DFT results

At the r²SCAN level, the CuAu-I-type MnPt(101) surface shows a work function Φ of 4.9 eV.